Computed values

| compound | space group | functional | result |
|---|---|---|---|
| Ca4ReN5 | No. 79 | r²SCAN | magnitude of e²qQ/h at the Re site 2429 MHz; highest nuclear quadrupole resonance frequency of rhenium 729 MHz |
| Bi2ZnVO6 | No. 8 | r2SCAN+U | magnitude of e²qQ/h at the Zn site 14.9 MHz; highest nuclear quadrupole resonance frequency of zinc 4.43 MHz; V_zz at the V nucleus 10.0 ×10²¹ V/m²; asymmetry parameter η of the V EFG tensor 0.03; magnitude of e²qQ/h at the V site 12.6 MHz; highest nuclear quadrupole resonance frequency of vanadium 2.69 MHz |
| RbSO3F | No. 62 | r²SCAN | magnitude of e²qQ/h at the S site 17.3 MHz; highest nuclear quadrupole resonance frequency of sulfur 8.67 MHz; V_zz at the F nucleus 22.7 ×10²¹ V/m²; asymmetry parameter η of the F EFG tensor 0.01 |
| Li3Bi2ScS6 | No. 12 | r²SCAN | magnitude of e²qQ/h at the Sc site 1.84 MHz; highest nuclear quadrupole resonance frequency of scandium 0.379 MHz |
| NbNi9Ga2 | P4/mmm | r²SCAN | magnitude of e²qQ/h at the Ga site 1.14 MHz; highest nuclear quadrupole resonance frequency of gallium 0.568 MHz |
| Mg2ZrCo | P4mm | r²SCAN | magnitude of e²qQ/h at the Co site 13.1 MHz; highest nuclear quadrupole resonance frequency of cobalt 2.55 MHz |
| MgNiCo2O6 | No. 2 | r2SCAN+U | magnitude of e²qQ/h at the Ni site 7.98 MHz; highest nuclear quadrupole resonance frequency of nickel 4.23 MHz; V_zz at the Co nucleus -13.8 ×10²¹ V/m²; asymmetry parameter η of the Co EFG tensor 0.34; magnitude of e²qQ/h at the Co site 140 MHz; highest nuclear quadrupole resonance frequency of cobalt 29.6 MHz |
| Ba2Au3InGe4 | No. 115 | r²SCAN | magnitude of e²qQ/h at the In site 164 MHz; highest nuclear quadrupole resonance frequency of indium 27.3 MHz |
| BiNb2O6 | C2/m | r²SCAN | magnitude of e²qQ/h at the Nb site 36.8 MHz; highest nuclear quadrupole resonance frequency of niobium 6.13 MHz |
| MgAlO(PO4) | P21/c | r²SCAN | magnitude of e²qQ/h at the Al site 5.45 MHz; highest nuclear quadrupole resonance frequency of aluminum 1.55 MHz; V_zz at the P nucleus 1.36 ×10²¹ V/m²; asymmetry parameter η of the P EFG tensor 0.10 |
| Ca2Pt4InSi3 | P-4m2 | r²SCAN | magnitude of e²qQ/h at the In site 135 MHz; highest nuclear quadrupole resonance frequency of indium 22.5 MHz |
| K2CrSnBr6 | No. 14 | r2SCAN+U+rVV10 | magnitude of e²qQ/h at the Cr site 32.1 MHz; highest nuclear quadrupole resonance frequency of chromium 16.8 MHz; V_zz at the Sn nucleus -5.68 ×10²¹ V/m²; asymmetry parameter η of the Sn EFG tensor 0.48 |
| Rb4ZrS4 | No. 137 | r2SCAN+rVV10 | magnitude of e²qQ/h at the Zr site 0.045 MHz; highest nuclear quadrupole resonance frequency of zirconium 0.014 MHz; V_zz at the S nucleus 0.97 ×10²¹ V/m²; asymmetry parameter η of the S EFG tensor 0.08; magnitude of e²qQ/h at the S site 1.62 MHz; highest nuclear quadrupole resonance frequency of sulfur 0.811 MHz |
| KSbIF3 | No. 2 | r²SCAN | magnitude of e²qQ/h at the Sb site 374 MHz; highest nuclear quadrupole resonance frequency of antimony 110 MHz; V_zz at the I nucleus -13.5 ×10²¹ V/m²; asymmetry parameter η of the I EFG tensor 0.57; magnitude of e²qQ/h at the I site 225 MHz; highest nuclear quadrupole resonance frequency of iodine 64.0 MHz |
| Cr2O3 (chromium sesquioxide) | No. 167 | r2SCAN+U | magnitude of e²qQ/h at the O site 2.48 MHz; highest nuclear quadrupole resonance frequency of oxygen 0.725 MHz |
| Cs2RbTl3Br6 | C2/m | r2SCAN+rVV10 | magnitude of e²qQ/h at the Rb site 5.45 MHz; highest nuclear quadrupole resonance frequency of rubidium 2.77 MHz |